Calculated properties

PBEsol predicts that the Nb-Cu-Zn compound Nb2CuZn3 in P63/mmc has a calculated energy gap of 0.0 eV.
SOGGA gives SrPb2Te3 in P-3m1 a bulk modulus of 43 GPa.
HSE06 predicts that a strontium-on-potassium substitution (Sr_K) in LaKSiS4 in P21 (sublattice concentration 1/4) (remark: doubtful) has a M_tot per cell of 0.500 Bohr magnetons and a largest local spin magnetic moment μ_spin of 0.093 Bohr magnetons.
HSE06 gives a lead-on-germanium substitution (Pb_Ge) (site 4 of 12) in ordered Ge0.75Si0.25 in R3m (sublattice concentration 1/36) (remark: doubtful: it includes the strain energy of another functional's geometry) a substitution energy of 1.0 eV.